(101) face of α-cristobalite (SiO2) bearing 4.9 single silanols (≡Si–OH) per square nanometre, reaction O-Sn(NMe2)3* + H2 → O-SnH(NMe2)2* + HNMe2 (co-reactant's ligand exchange; following O-H* + Sn(NMe2)4 → O-Sn(NMe2)3* + HNMe2; the grafted Sn is bonded to one O of the surface), 1.63 nm² supercell by r2SCAN+rVV10 => highest occupied orbital energy E_HOMO of the unreacted slab (vacuum level at zero) -5.10 eV, vacuum-referenced LUMO level of the slab prior to the reaction -1.63 eV, μz(TS) − μz(initial surface) per cell with z pointing out of the surface -0.18 e Å